DFT results

compound; system; functional; remark; log10 of the surface reaction rate constant in s⁻¹, starting from the adsorbed state, at 800 °C; log10 of the surface reaction rate constant in s⁻¹, starting from the adsorbed state, at 1000 °C
Si(001)-(2×1):H with non-rebonded SB steps; "reaction BCl3(g) + H* → BCl2* + HCl(g) (exchange with a surface group; the two bonds swap partners) at a surface Si atom at a step's edge, periodic surface cell, 4.73 nm²"; transition-state theory on HSE06-D3(BJ)//r2SCAN+rVV10; not checked against measurements; 3.2; 4.6